r²SCAN+rVV10 predicts that BiCaNSr₂ (space group No. 123) (T = 600 K) has a lattice contribution to the thermal conductivity of 1.6 W m-1 K-1, a lattice thermal conductivity κ_pure of isotopically pure material of 1.6 W m-1 K-1, a polycrystalline lattice thermal conductivity (100 nm grain size) of 1.5 W m-1 K-1, a thermal diffusivity α (lattice only) of 1.1 mm²/s, a volumetric heat capacity at constant volume of 1.54 MJ/(m³ K) and a specific-heat-weighted anharmonic phonon linewidth in percent of frequency of 5.7.
r²SCAN+rVV10 gives CuIn₅Te₈ (space group No. 111) (T = 600 K) a κL,a of 1.1 W m-1 K-1, a lattice contribution to the b-axis thermal conductivity of 1.1 W m-1 K-1 and a lattice thermal conductivity along [001] of 0.99 W m-1 K-1.
r²SCAN predicts that Ba3MgTa2O9 (space group P-3m1) (at 600 K) has a κL,a of 3.4 W m-1 K-1, a lattice contribution to the b-axis thermal conductivity of 3.4 W m-1 K-1 and a lattice thermal conductivity along [001] of 2.9 W m-1 K-1.
r²SCAN+U+rVV10 predicts that Co₃MnO₈ (space group No. 166) (T = 600 K) has a lattice contribution to the thermal conductivity of 48 W m-1 K-1, a lattice thermal conductivity κ_pure of isotopically pure material of 48 W m-1 K-1, a polycrystalline lattice thermal conductivity (100 nm grain size) of 30 W m-1 K-1, a thermal diffusivity α (lattice only) of 13 mm²/s, a volumetric heat capacity at constant volume of 3.70 MJ/(m³ K) and a specific-heat-weighted anharmonic phonon linewidth in percent of frequency of 0.76.